First-principles data

crystal	system	method	remark	energy relative to the wurtzite phase [meV per formula unit]
layered hexagonal (held flat) GaN with Zn on 12.5% of the cation sites and W on 4.17% of the cation sites	stress-free, one quasi-random Ga40Zn6W2N48 cell	r²SCAN	not checked against measurements	375.1
zinc blende Al0.75Sc0.25N with Be on 8.33% of the cation sites and O on 8.33% of the anion sites	stress-free, one quasi-random Al32Sc12Be4N44O4 cell	r2SCAN+rVV10	not checked against measurements	97.6
layered hexagonal (held flat) AlN with Sb on 8.33% of the cation sites	stress-free, one quasi-random Al44Sb4N48 cell	PBEsol	not checked against measurements	258.7
cubic rocksalt (B1) Zn₀.₆₇Mg₀.₃₃O with 4.17% beryllium substitution on the cation sublattice	stress-free, one quasi-random Zn30Mg16Be2O48 cell	HSE06 on r2SCAN+rVV10 geometries	the same calculation in r2SCAN+rVV10 missed its lab check	143.3